Computed values

PBEsol gives rhombohedral ZnBi2SnO6 (R3) (+0.5% [11-20] uniaxial strain) an E_strain of 0.067 meV atom⁻¹ and a σ (uniaxial, tension positive) of 0.392 GPa.

Stillinger-Weber (force field) predicts that ZnS (P63mc) (+1.6% biaxial strain in the (0001) plane, other dimensions held) has an E_strain of 5.122 meV atom⁻¹ and a mean in-plane stress (negative in compression) of 2.446 GPa.

vdW-DF-cx predicts that B1 LaAs (+4.5% biaxial strain in (001), no Poisson relaxation) has an E_strain of 58.31 meV atom⁻¹ and a mean in-plane stress (negative in compression) of 6.317 GPa.

PBEsol gives a two-dimensional structure of Sb2S3 (+2% in-plane uniaxial strain perpendicular to the shortest lattice vector) an E_strain of 0.246 meV atom⁻¹ and a σ_2D (uniaxial, tensile positive) of 0.240 N/m.

rev-vdW-DF2 predicts that YSc2N3 (I4/mmm) (+2.4% biaxial strain in the (001) plane) has an E_strain of 16.51 meV atom⁻¹ and a mean in-plane stress (negative in compression) of 8.361 GPa.

GFN1-xTB (tight binding) gives Ga5As4Sb (R3m) (-2% biaxial strain in the (10-10) plane) an E_strain of 6.646 meV atom⁻¹ and a mean in-plane stress (negative in compression) of -2.191 GPa.

TPSS predicts that GeSi2 (C2/m) (+2.4% uniaxial strain along [100]) has an E_strain of 6.039 meV atom⁻¹ and a σ (uniaxial, tension positive) of 3.771 GPa.

r2SCAN gives trigonal Li2SnF6 (P-31m) (+0.5% [11-20] uniaxial strain) an E_strain of 0.071 meV atom⁻¹ and a σ (uniaxial, tension positive) of 0.447 GPa.

GFN1-xTB (tight binding) predicts that SnGe3 (P63mc) (+3% uniaxial strain along [0001], other dimensions held) has an E_strain of 8.073 meV atom⁻¹ and a σ (uniaxial, tension positive) of 3.168 GPa.

PET-MAD-S 1.6 (machine-learned potential) predicts that cubic Ti4C3N (Pm-3m) (+3% [001] uniaxial strain) has an E_strain of 12.28 meV atom⁻¹ and a σ (uniaxial, tension positive) of 12.45 GPa.

Stillinger-Weber (force field) predicts that trigonal ordered Cd0.5Hg0.5Te (P3m1) (-3% axial strain along [11-20] at fixed cross-section) has an E_strain of 6.509 meV atom⁻¹ and a σ (uniaxial, tension positive) of -2.093 GPa.

CHGNet 0.3.0 (machine-learned potential) gives hexagonal TaNb5N6 (P-62m) ((0001) in-plane biaxial strain of -0.8%) an E_strain of 0.718 meV atom⁻¹ and a mean in-plane stress (negative in compression) of -1.392 GPa.

LDA gives TiO2(B) (C2/m) (+2.4% biaxial strain in the (001) plane) an E_strain of 15.89 meV atom⁻¹ and a mean in-plane stress (negative in compression) of 8.788 GPa.

GFN1-xTB (tight binding) predicts that cubic ordered Sn0.25Si0.75C (P-43m) (-3.6% [111] uniaxial strain) has an E_strain of 17.54 meV atom⁻¹ and a σ (uniaxial, tension positive) of -13.45 GPa.

PBEsol predicts that BaCd2CSe (P3m1) (+1% biaxial strain in the (0001) plane) has an E_strain of 1.354 meV atom⁻¹ and a mean in-plane stress (negative in compression) of 0.980 GPa.

SevenNet-l3i5 (machine-learned potential) predicts that tetragonal ordered KTa0.5Nb0.5O3 (P4mm) (+2% biaxial strain in (001), no Poisson relaxation) has an E_strain of 13.95 meV atom⁻¹ and a mean in-plane stress (negative in compression) of 8.002 GPa.

SevenNet-0 (machine-learned potential) predicts that cubic CeO (Fm-3m) ((111) in-plane biaxial strain of -1%) has an E_strain of 1.890 meV atom⁻¹ and a mean in-plane stress (negative in compression) of -1.940 GPa.

PBE predicts that tetragonal ordered W0.5Mo0.5O3 (P4cc) ((001) in-plane biaxial strain of +0.5%) has an E_strain of 0.334 meV atom⁻¹ and a mean in-plane stress (negative in compression) of 0.725 GPa.

PET-MAD-S 1.6 (machine-learned potential) gives orthorhombic PdAuSn8 (C222) ((001) in-plane biaxial strain of -0.75%) an E_strain of 0.782 meV atom⁻¹ and a mean in-plane stress (negative in compression) of -0.680 GPa.

r2SCAN predicts that triclinic La4LuSc3O12 (P-1) ([010], [100] shear strain component = +4.5%) has an E_strain of 7.043 meV atom⁻¹ and a shear component of the stress tensor of 3.652 GPa.

MACE-MPA-0 (machine-learned potential) predicts that triclinic KHg (P-1) ((001) in-plane biaxial strain of +3%) has an E_strain of 3.047 meV atom⁻¹ and a mean in-plane stress (negative in compression) of 0.387 GPa.

MACE-MPA-0 (machine-learned potential) gives orthorhombic MgSiN2 ((010) in-plane biaxial strain of -1%) an E_strain of 1.784 meV atom⁻¹ and a mean in-plane stress (negative in compression) of -2.622 GPa.

MACE-MPA-0 (machine-learned potential) predicts that hexagonal MoN (P6_3/mmc) (-0.8% [0001] uniaxial strain) has an E_strain of 1.484 meV atom⁻¹ and a σ (uniaxial, tension positive) of -5.994 GPa.

PBEsol gives cubic ordered Al0.75Ga0.25P (P-43m) (-1.5% [001] uniaxial strain) an E_strain of 1.215 meV atom⁻¹ and a σ (uniaxial, tension positive) of -1.245 GPa.